First-principles data

p(2×1)-O/Mo(110) (0.5 ML, threefold hollow), surface Mo atom (bonded to 2 O and 10 Mo, and to C of the adsorbate; 1.1 Å below the adsorbate-free surface's top heavy atom) beside intact adsorbed RuCpEt(CO)2, at a coverage of 0.89/nm²; RPBE ΔSCF on r2SCAN+rVV10 geometries (remark: its lab check passed, but had no case like this); core-level Mo 3d5/2 binding energy (from the Fermi level, calibrated to one measured line) 228.25 eV; core-level Mo 3d5/2 binding-energy shift (relative to the substrate's own line) 0.35 eV